{"formula": "CuH3K", "sg": "I4/mcm", "case": "uniaxial strain ∥ [110]: +1.2%", "xc": "PBEsol", "remark": "doubtful: the cells may differ in a second way, such as a distortion that only some of them made, so their differences needn't come from the stated change", "lowest optical-branch frequency at the BZ center (negative for an imaginary mode) [cm⁻¹]": 79.90}
{"formula": "B1 aluminum phosphide", "xc": "PBE+D3(BJ)", "polycrystalline longitudinal elastic wave velocity vl [km/s]": 7.756, "polycrystalline transverse sound velocity [km/s]": 4.274, "Debye temperature from elastic constants [K]": 566.1, "observed": "AlP (F-43m): Debye temperature = 687 K (300 K)"}
{"formula": "SiO2 (silica)", "sg": "I4_1/amd", "case": "uniaxial strain ∥ [100]: -1.6%", "xc": "BKS (force field)", "E_strain [meV per atom]": 3.559, "stress along the uniaxial loading direction (positive for tension) [GPa]": -8.754}
{"formula": "half-Heusler AsCoTi", "case": "at a pressure of 2.5 GPa", "xc": "PBEsol", "lowest optical-branch frequency at the BZ center (negative for an imaginary mode) [cm⁻¹]": 264.3, "⟨ε∞⟩": 18.80}